compound, space group, system, method, remark, result, measured
PCl₉, "P4̄2₁m, no. 113", -, r2SCAN+D4, -, magnetic moment 0.0 Bohr magnetons per atom, -
Na₄CuFe₃O₈, "R3̄m, no. 166", -, r2SCAN+U, -, ΔH_f -1.6 eV per atom, -
LiAgCuMnO4, Pm, -, r2SCAN+U, -, ΔH_f -1.4 eV per atom, -
CePt₂B₂, "Fddd, no. 70", -, r²SCAN, the magnetic order is undecided, maximum on-site magnetic moment 0.95 Bohr magnetons; saturation magnetic polarisation J_s 0.00 T; absolute DOS spin polarization at E_F 0.0 %; energy of the lowest non-ferromagnetic order relative to the ferromagnetic state -2 meV per magnetic atom, -
NaTiO(BO₃), "P6̄c2, no. 188", -, r²SCAN, -, ΔH_f -2.8 eV per atom, -
FeCo₂PdN, "P4/mmm, no. 123", -, r²SCAN, -, magnetic moment 1.3 Bohr magnetons per atom, -
Th₂Re₅Si₅, "Amm2, no. 38", -, r²SCAN, -, volume 17 Å³/atom, -
InAcTe2, Fm-3m, -, r²SCAN, -, theoretical density 7.45 g/cc; energy relative to competing phases 152 meV per atom; E_coh 3.79 eV per atom, -
K₂NiSe₂, "Ibam, no. 72", "u: 12.0, double counting: following, kelvin: 600", "PBEsol+DMFT at 600 K with U = 12 eV, paramagnetic", -, "band gap of the paramagnetic state from DMFT 0.0 eV; DFT+DMFT mass enhancement factor 1.8; Sommerfeld coefficient γ per formula unit from DMFT 29.7 mJ/(mol K²); DMFT long-time local moment along one axis in the paramagnetic state, maximum over sites 0.5 Bohr magnetons; largest equal-time local moment along one axis in DMFT 1.05 Bohr magnetons", -
LuThN₂, "I4₁/amd, no. 141", -, r²SCAN, -, elastic shear modulus 104 GPa; Young's modulus 263 GPa, -
Ba3Fe4WO12, P312, -, r2SCAN+U, -, maximum on-site magnetic moment 3.70 Bohr magnetons; saturation magnetic polarisation J_s 0.00 T; energy of the lowest non-ferromagnetic order relative to the ferromagnetic state -276.4 meV per magnetic atom, -
lanthanum borate, "Pnma, no. 62", -, GGA-PBE, -, magnetic moment 0.0 Bohr magnetons per atom, -
Mn₅Fe₂S₈, "Pm, no. 6", -, r²SCAN, -, theoretical density 3.31 g/cc; energy relative to competing phases 28 meV per atom; E_coh 4.18 eV per atom, -
Li₄BeTeBr₄, "P3m1, no. 156", -, r²SCAN, -, calculated bandgap energy 3.5 eV, -
Ti2V3N2H4, I4/mmm, -, GGA-PBE, -, magnetic moment 0.0 Bohr magnetons per atom, -
NbReS₂Br₂, "Imm2, no. 44", -, r2SCAN+rVV10, -, volume 21 Å³/atom, -
Hg2As3I, C2/c, -, r2SCAN+rVV10, -, ΔH_f -0.1 eV per atom, -
SiAs2O5, P-421m, -, r2SCAN+rVV10, -, calculated bandgap energy 3.8 eV, -
Be5Al3B4, P-43m, -, GGA-PBE, -, magnetic moment 0.0 Bohr magnetons per atom, -
Na₁₃Ca₂U₂P₃, "R3̄m, no. 166", -, "PET-OMat, Reuss's bound at 300 K, on a structure that the potential relaxed and DFT didn't", -, "K_R (300 K, MLIP) 9.6 GPa", -
sodium fluoroborate, "C222₁, no. 20", -, GGA-PBE, -, ΔH_f -2.9 eV per atom, NaBF4 (Cmcm): formation enthalpy = -1843.5 kJ/mol (298 K)
GeHCl3, P21/c, -, r2SCAN+D4, -, volume 26 Å³/atom, -
Sc2Co4BeSi, R-3m, -, GGA-PBE, -, theoretical density 6.17 g/cc; energy relative to competing phases 137 meV per atom; E_coh 4.97 eV per atom; DOS at E_F 0.13 per eV per atom, -
BeTi₂O₃, "P6̄2m, no. 189", -, r2SCAN+U, -, maximum on-site magnetic moment 1.13 Bohr magnetons; saturation magnetic polarisation J_s 0.00 T, -
potassium tetrahydroborate, "F4̄3m, no. 216", -, DD-r2SCANH, -, calculated bandgap energy 10.1 eV, -
RbNa₂BO₃, "Pmmn, no. 59", -, GGA-PBE, -, magnetic moment 0.0 Bohr magnetons per atom, -
NiMnFe₂O₆, "R3, no. 146", -, GGA-PBE, -, calculated E_g^dir 0.42 eV, -
Li₁₅Ga₄, "R3̄m, no. 166", -, GGA-PBE, -, theoretical density 2.03 g/cc; energy relative to competing phases 5 meV per atom; E_coh 2.02 eV per atom; DOS at E_F 0.31 per eV per atom, -
K₃CrMn₂P₃, "Cmme, no. 67", -, r²SCAN, -, maximum on-site magnetic moment 3.86 Bohr magnetons; saturation magnetic polarisation J_s 0.00 T; absolute DOS spin polarization at E_F 0.0 %; energy of the lowest non-ferromagnetic order relative to the ferromagnetic state -339.7 meV per magnetic atom, -
MoRuAs₂, "Pmn2₁, no. 31", -, r²SCAN, -, elastic shear modulus 70 GPa; Young's modulus 185 GPa, -
BaLuCuSeS₂, "Cmcm, no. 63", -, HSE, -, calculated E_g^dir 2.16 eV; theoretical density 6.00 g/cc, -
KOsSbO₆, "Imma, no. 74", -, r²SCAN, -, theoretical density 5.65 g/cc; energy relative to competing phases 33 meV per atom; E_coh 4.62 eV per atom; DOS at E_F 0.09 per eV per atom, -